Simulation summary

| Crystal | System | Theory | Remark | ⁷¹Ga quadrupole coupling constant (C_Q) [MHz] | ηQ |
|---|---|---|---|---|---|
| a-InGaZnO4 (low density, 5.24 g/cc) | Ga atom (neighbours O at 1.82, 1.84 and 1.86 Å; H at 1.60 Å; nearest metal Ga at 3.09 Å; 1.6 Å from the defect) at an O vacancy holding one H (charge +1; as H on metal; the missing O was bonded to 2 In and 1 Ga; nearest metals Ga at 1.8 Å, In at 2.3 Å, In at 2.4 Å, Ga at 3.3 Å and In at 3.4 Å) | LAK on r2SCAN geometries | such values missed their lab check; a learned potential made the glass | 15.1 | 0.86 |